First-principles data

Pm-3m CoGa(110) on I-42m Cu2ZnSiTe4(001) by r²SCAN+rVV10 with HSE06 band edges (remark: this method failed a lab check: a barrier's change between two metals on one substrate) → electron barrier 0.15 eV, hole barrier 0.73 eV
FeNi(100) on top of Cu2O(110) by r²SCAN+rVV10 with HSE06 band edges (remark: this method failed a lab check: a barrier's change between two metals on one substrate) → electron barrier 0.81 eV, hole barrier 1.14 eV